La2CoGa2 (space group No. 2); r2SCAN; modulus of rigidity 25.1 GPa; modulus of elasticity 65.0 GPa; ν 0.30; density 6.68 g cm⁻³; hydrostatic bulk modulus 51.3 GPa; elastic anisotropy index Aᵁ 0.82
Cr23C6-type Fe23B6 (space group No. 225); r2SCAN; modulus of rigidity 90.9 GPa; modulus of elasticity 235 GPa; ν 0.29; density 7.39 g cm⁻³; hydrostatic bulk modulus 191 GPa; elastic anisotropy index Aᵁ 0.07 [experiment: density 7.38 g/cm³ (theoretical density)]
Y3RhPd2In2Sn (space group No. 38); r2SCAN; modulus of rigidity 35.5 GPa; modulus of elasticity 95.3 GPa; ν 0.34; density 7.98 g cm⁻³; hydrostatic bulk modulus 99.7 GPa; elastic anisotropy index Aᵁ 0.41
CoSbP (space group No. 14); r2SCAN; modulus of rigidity 103 GPa; modulus of elasticity 248 GPa; ν 0.20; density 7.20 g cm⁻³; hydrostatic bulk modulus 135 GPa; elastic anisotropy index Aᵁ 0.53
Sr3(AsO4)2 (space group R-3m); r2SCAN; modulus of rigidity 44.3 GPa; modulus of elasticity 115 GPa; ν 0.29; density 4.96 g cm⁻³; hydrostatic bulk modulus 90.4 GPa; elastic anisotropy index Aᵁ 0.28
YFe6Ga6 (space group No. 71); r2SCAN; modulus of rigidity 71.4 GPa; modulus of elasticity 180 GPa; ν 0.26; density 7.57 g cm⁻³; hydrostatic bulk modulus 127 GPa; elastic anisotropy index Aᵁ 0.36
HgO (space group I4/mmm); r2SCAN; modulus of rigidity 12.5 GPa; modulus of elasticity 36.2 GPa; ν 0.45; density 12.5 g cm⁻³; hydrostatic bulk modulus 125 GPa; elastic anisotropy index Aᵁ 7.6 [experiment: HgO (Pnma): density 11.29 g/cm³ (specific gravity), bulk modulus 44 GPa]
Mg2Pd5Pt4 (space group No. 2); r2SCAN; modulus of rigidity 62.7 GPa; modulus of elasticity 168 GPa; ν 0.34; density 13.5 g cm⁻³; hydrostatic bulk modulus 178 GPa; elastic anisotropy index Aᵁ 0.79
Ag2BeSiTe4 (space group I-4); r2SCAN+rVV10; modulus of rigidity 19.7 GPa; modulus of elasticity 52.6 GPa; ν 0.33; density 5.74 g cm⁻³; hydrostatic bulk modulus 52.6 GPa; elastic anisotropy index Aᵁ 0.78
ZnInGa5 (space group P4/mmm); r2SCAN; modulus of rigidity 8.6 GPa; modulus of elasticity 24.6 GPa; ν 0.42; density 6.48 g cm⁻³; hydrostatic bulk modulus 53.3 GPa; elastic anisotropy index Aᵁ 1.6
potassium peroxochromate (K3Cr(O2)4) (space group No. 121); r2SCAN; modulus of rigidity 20.5 GPa; modulus of elasticity 52.7 GPa; ν 0.28; density 2.92 g cm⁻³; hydrostatic bulk modulus 39.5 GPa; elastic anisotropy index Aᵁ 0.52 [experiment: density 2.89 g/cm³ (tetragonal)]
Ba2Pt3AuSi4 (space group No. 115); r2SCAN; modulus of rigidity 41.8 GPa; modulus of elasticity 110 GPa; ν 0.31; density 9.71 g cm⁻³; hydrostatic bulk modulus 95.6 GPa; elastic anisotropy index Aᵁ 0.85
MgIn2GeO6 (space group No. 146); r2SCAN; modulus of rigidity 86.7 GPa; modulus of elasticity 221 GPa; ν 0.28; density 6.38 g cm⁻³; hydrostatic bulk modulus 160 GPa; elastic anisotropy index Aᵁ 0.25
ordered La2BiSb0.5As0.5 (space group No. 10); r2SCAN+rVV10; modulus of rigidity 33.9 GPa; modulus of elasticity 85.2 GPa; ν 0.26; density 7.11 g cm⁻³; hydrostatic bulk modulus 58.0 GPa; elastic anisotropy index Aᵁ 1.3
LiMgInMo3O12 (space group No. 2); r2SCAN; modulus of rigidity 29.5 GPa; modulus of elasticity 76.9 GPa; ν 0.30; density 3.90 g cm⁻³; hydrostatic bulk modulus 64.4 GPa; elastic anisotropy index Aᵁ 0.60
HfZrSi (space group Fmmm); r2SCAN; modulus of rigidity 103 GPa; modulus of elasticity 248 GPa; ν 0.20; density 8.70 g cm⁻³; hydrostatic bulk modulus 140 GPa; elastic anisotropy index Aᵁ 0.12